First-principles data

1. gaseous MgH(NH2), name: amidohydridomagnesium: CCSD(T)//ωB97X-D3(BJ) (remark: not checked against measurements) vertical ionization energy 8.88 eV, adiabatic ionization energy 8.59 eV
2. gaseous Ti(OMe), name: methoxotitanium: CCSD(T)//ωB97X-D3(BJ) (remark: not checked against measurements; a ground state's spin is unsure) vertical ionization energy 6.38 eV, adiabatic ionization energy 6.00 eV, vertical electron affinity 0.82 eV, adiabatic electron affinity 0.88 eV
3. gaseous RhBr, name: rhodium monobromide: CCSD(T)//ωB97X-D3(BJ) (remark: not checked against measurements; includes a large, rough spin-orbit shift) vertical ionization energy 8.78 eV, adiabatic ionization energy 8.72 eV
4. gaseous Mo(CO), name: carbonylmolybdenum: CCSD(T)//ωB97X-D3(BJ) vertical ionization energy 6.69 eV, adiabatic ionization energy 6.28 eV
5. gaseous Zn(MeCp)2, name: bis(methylcyclopentadienyl)zinc: B2GP-PLYP-D3(BJ)//ωB97X-D3(BJ) (remark: not checked against measurements) vertical ionization energy 7.46 eV, adiabatic ionization energy 7.15 eV, adiabatic electron affinity (the anion is rearranged) 0.45 eV, anion vertical detachment energy (the anion is rearranged) 1.73 eV
6. gaseous ZrCl4(PH3), name: tetrachloro(phosphine)zirconium: ωB97M-V//ωB97X-D3(BJ) (remark: not checked against measurements) vertical ionization energy 10.53 eV, adiabatic ionization energy 9.69 eV, vertical electron affinity 1.12 eV, adiabatic electron affinity 1.61 eV, anion vertical detachment energy 2.02 eV
7. gaseous MoO2(OEt), name: ethoxodioxomolybdenum: r²SCAN-D4//ωB97X-D3(BJ) (remark: not checked against measurements) vertical ionization energy 8.66 eV, adiabatic ionization energy 8.35 eV, vertical electron affinity 1.35 eV, adiabatic electron affinity 1.58 eV, anion vertical detachment energy 1.64 eV
8. gaseous Ir(MeCp)(C2H4), name: (ethylene)(methylcyclopentadienyl)iridium: r²SCAN-D4//ωB97X-D3(BJ) (remark: not checked against measurements) vertical ionization energy 6.87 eV, adiabatic ionization energy 6.64 eV, vertical electron affinity 0.53 eV, adiabatic electron affinity 0.84 eV, anion vertical detachment energy 1.05 eV